Calculated properties

Compound & Space group & Functional & Result \\
\hline
YRuIn5 & P4/mmm & r²SCAN & resistivity times mean free path along worst axis 21.2 ×10⁻¹⁶ Ω m² \\
CaZn6 & Pnma & r²SCAN & resistivity times mean free path along worst axis 34.0 ×10⁻¹⁶ Ω m² \\
SrLa2Ni2 & P4/mbm & r²SCAN & resistivity times mean free path along worst axis 22.6 ×10⁻¹⁶ Ω m² \\
Pd$_2$Cu$_5$Ag intermetallic & I4/mmm, #139 & r²SCAN & resistivity times mean free path along worst axis 10.2 ×10⁻¹⁶ Ω m² \\
Hf$_4$Al$_2$CN & P$\bar{3}$m1, #164 & r²SCAN & resistivity times mean free path along worst axis 17.3 ×10⁻¹⁶ Ω m² \\
SrCd$_2$ intermetallic & Imma, #74 & r²SCAN & resistivity times mean free path along worst axis 22.1 ×10⁻¹⁶ Ω m² \\
Mg2RuGa3 & P63/mmc & r²SCAN & resistivity times mean free path along worst axis 19.2 ×10⁻¹⁶ Ω m²; spin polarisation of current 28 % \\
WCoRu$_2$ intermetallic & P4/mmm, #123 & r²SCAN & resistivity times mean free path along worst axis 9.38 ×10⁻¹⁶ Ω m² \\